First-principles data

| crystal | space group | functional | remark | result |
|---|---|---|---|---|
| tetragonal Mn3Fe2CoNi3 | P4mm | r2SCAN meta-GGA | - | bulk modulus K 157 GPa |
| rock-salt MgO(100) with a fcc Co(111) overlayer | - | r2SCAN+rVV10 with HSE06 band edges | this method failed a lab check: a barrier's change between two metals on one substrate | n-SBH 3.71 eV; p-SBH 2.98 eV |
| cubic TiN(100)/cubic ScF3(100) junction | - | r2SCAN+rVV10 | - | smallest cross-interface atomic separation 2.08 Å; interfacial dipole energy -1.43 eV |
| Hf3Be gate electrode on a-ZrO2 | - | r2SCAN meta-GGA | a learned potential made the glass; this method failed a lab check: effective work function on HfO₂ | effective work function (EWF) 3.68 eV |